DFT results

Calculations on Pt at the Cu position (Pt$_{Cu}$) in B2 PdCu (6.25% Pt substitution) with PBEsol yield a DOS near E$_{F}$ (about ±0.4 eV) of 1.004 states/eV per atom.
With r2SCAN, we obtain for PdAuSb$_{2}$ (P$\bar{3}$m1) a calculated bandgap of 0.00 eV.